DFT results

| compound | symmetry | system | functional | remark | result |
|---|---|---|---|---|---|
| orthorhombic HfCoNiSi2 | Cccm | ε_biax = -1.2% in the (001) plane | DFT-r2SCAN | - | longest Ni–neighbour distance in the first coordination sphere 2.232 Å; strain along the (001) plane normal 0.877 % |
| orthorhombic TiCo6Al6 | Immm | ε_biax = +1% in the (001) plane | DFT-PBEsol | - | computed energy band gap 0.0 eV |
| monoclinic Zn2MoO4 | C2/c | - | DFT-r2SCAN | - | volume per atom 13 Å3/atom |
| dolomite CaMgC2O6 | - | uniaxial ε_[11-20] = +1.6%, ε_⊥ = 0 | DFT-r2SCAN | doubtful: two programs disagree under PBEsol | hole effective mass (harmonic mean over directions) 4.449 m0 |